Simulation summary

half-Heusler HfIrAs / HSE / computed electronic band gap 0.28 eV